* ScNaRb2Br6 (I4/m, No. 87), neutral H_i, 30-atom cell, from the pure elements: r2SCAN meta-GGA formation enthalpy 2.31 eV
* double perovskite RuLa2LiO6, neutral La_Ru, 40-atom cell, from the pure elements: vdW-DF2 (remark: not the ground state; doubtful: it includes the strain energy of another functional's geometry) formation enthalpy 0.62 eV
* CdKSbCl6 (P312, No. 149), neutral Sb_i, 27-atom cell, from the pure elements: optB88-vdW (remark: doubtful: it includes the strain energy of another functional's geometry) formation enthalpy 1.81 eV
* ScLa3O6 (R-3, No. 148), neutral V_Sc (site 2 of 2), 40-atom cell, from the pure elements: DFT (PBEsol) formation enthalpy 13.40 eV
* CuYSi (P-6m2, No. 187), neutral Cu_Y, 36-atom cell, from the pure elements: BEEF-vdW (remark: doubtful: it includes the strain energy of another functional's geometry) formation enthalpy 3.58 eV
* half-Heusler RuHfSb, neutral V_Hf, 24-atom cell, from the pure elements: PBEsol+SOC formation enthalpy 2.88 eV
* PtSiSb (Pbca, No. 61), neutral Pt_Sb, 24-atom cell, from the pure elements: DFT (PBEsol) formation enthalpy 1.59 eV
* Ga4Al2AsSb5 (P1), neutral Sb vacancy (site 5 of 5), 36-atom cell, from the pure elements: optB88-vdW (remark: doubtful: it includes the strain energy of another functional's geometry) formation enthalpy 2.38 eV
* Ga6RhLa (P4/mmm, No. 123), neutral V_Ga (5-fold site), 32-atom cell, from the pure elements: PET-MAD-S 1.6 (machine-learned potential) formation enthalpy 0.83 eV
* SnCu7 (Fm-3m, No. 225), neutral V_Cu (next to 10 Cu and 2 Sn), 32-atom cell, Sn-rich: N12 (remark: doubtful: it includes the strain energy of another functional's geometry) formation enthalpy 0.96 eV
* BiNiLa (F-43m, No. 216), neutral Ni_i, 24-atom cell, from the pure elements: r2SCAN meta-GGA formation enthalpy 1.76 eV
* Cd2Pb4Se5Te (P-3m1, No. 164), neutral Pb_Se (site 1 of 3), 36-atom cell, from the pure elements: HSE06 hybrid DFT (remark: doubtful: it includes the strain energy of another functional's geometry) formation enthalpy 2.75 eV
* Al7P3As4 (P1), neutral H interstitial, 28-atom cell, from the pure elements: SevenNet-0 (machine-learned potential) formation enthalpy 0.94 eV
* Ni5Co3 (Pmm2, No. 25), neutral V_Ni (site 2 of 5), 32-atom cell, Co-rich: r2SCAN+rVV10 (remark: doubtful: it includes the strain energy of another functional's geometry) formation enthalpy 1.62 eV
* Mg2STe (R3m), neutral Cu interstitial, 64-atom cell, from the pure elements: DFT (PBEsol) formation enthalpy 1.86 eV
* Pt6VTa (P4/mmm, No. 123), neutral Pt_Ta, 32-atom cell, from the pure elements: r2SCAN meta-GGA formation enthalpy 2.25 eV
* WZrGe (Pnma, No. 62), neutral V_Ge, 24-atom cell, from the pure elements: r2SCAN meta-GGA formation enthalpy 3.65 eV
* Pd6Sb2P (P31m, No. 157), neutral V_Pd (11-fold site), 27-atom cell, from the pure elements: HSE06 hybrid DFT (remark: doubtful: it includes the strain energy of another functional's geometry) formation enthalpy 0.78 eV
* AlZn2BaGe (I4mm, No. 107), neutral V_Zn, 25-atom cell, from the pure elements: DFT (PBEsol) formation enthalpy 1.12 eV
* Ag2Au3 (P4/m, No. 83), neutral Ag_Au (next to 8 Ag and 4 Au), 30-atom cell, Au-rich: DFT (PBEsol) formation enthalpy 0.21 eV
* Bi3CuO6 (P2/m, No. 10), neutral Li_i, 40-atom cell, from the pure elements: HSE06 hybrid DFT (remark: doubtful: it includes the strain energy of another functional's geometry) formation enthalpy -1.36 eV
* Sn2CuSeS3 (R-3m, No. 166), neutral V_S, 28-atom cell, from the pure elements: DFT (PBEsol) formation enthalpy 1.39 eV
* Mn3Ir (Pm-3m), neutral Mn-on-Ir antisite, 32-atom cell, Mn-rich: r2SCAN meta-GGA formation enthalpy 1.07 eV
* Ti3VC3N (R3m, No. 160), neutral C_N, 32-atom cell, from the pure elements: DFT (PBEsol) formation enthalpy 1.95 eV
* In6Ag6Ba (C2/m, No. 12), neutral Ba_In (site 3 of 3), 26-atom cell, from the pure elements: SOGGA (remark: doubtful: it includes the strain energy of another functional's geometry) formation enthalpy 0.54 eV
* AgLaOSe (P4/nmm, No. 129), neutral He_i, 32-atom cell, from the pure elements: PBEsol+D3(BJ) (remark: doubtful: it includes the strain energy of another functional's geometry) formation enthalpy 0.87 eV
* BiRh4Sr2Sb3 (C222, No. 21), neutral V_Sr, 30-atom cell, from the pure elements: r2SCAN meta-GGA formation enthalpy 3.58 eV
* Cr3Cu2AsS8 (R-3m, No. 166), neutral Cr_Cu, 28-atom cell, from the pure elements: MACE-MPA-0 (machine-learned potential) formation enthalpy -0.09 eV
* Ga6InP2As5 (Imm2, No. 44), neutral V_As (site 1 of 5), 28-atom cell, from the pure elements: HSE06 hybrid DFT (remark: doubtful: it includes the strain energy of another functional's geometry) formation enthalpy 2.94 eV
* NbPdGe (P-62m), neutral Pd-on-Ge antisite (next to 6 Nb and 3 Pd), 27-atom cell, from the pure elements: HSE06 hybrid DFT (remark: doubtful: it includes the strain energy of another functional's geometry) formation enthalpy 1.40 eV
* C49-titanium disilicide, neutral V_Si (8-fold site), 30-atom cell, Ti-rich: HSE06 hybrid DFT (remark: doubtful: it includes the strain energy of another functional's geometry) formation enthalpy 0.57 eV
* Ni3Pt4CoSi4 (Pm, No. 6), neutral V_Pt (12-fold site), 24-atom cell, from the pure elements: DFT (PBEsol) formation enthalpy 1.32 eV